Compound  Space group  System  Theory  Remark  Result
baddeleyite (ZrO$_2$)  -  magnesium–silicon complex (Mg$_{Zr}$–Si$_{Zr}$)  hybrid DFT (HSE06)  some electrons of Mg_Zr–Si_Zr(-3) may be the host's own; some electrons of Si_Zr(-2) may be the host's own  E$_b$ (E$_F$ at the CBM, energy cost of separating the pair) -0.12 eV
tetragonal La$_3$MoN$_5$ (lanthanum molybdenum nitride)  I4/mcm  (112) slab, terminated by half a plane of La$_4$N$_2$ over 2 N, from the bulk band edges  DFT (r2SCAN)  -  ionization potential (IP) 2.2 eV
monoclinic CaY$_5$Se$_6$ (calcium yttrium selenide)  C2/m  (10-1) slab, terminated by CaY$_5$Se$_6$ over CaY$_5$Se$_6$  DFT (r2SCAN)  -  work function 2.5 eV
ScV$_{0.5}$As$_{0.5}$O$_4$  I4$_1$/amd  disordered solid solution  hybrid DFT (HSE06)  -  calculated band gap E$_g$ 4.8 eV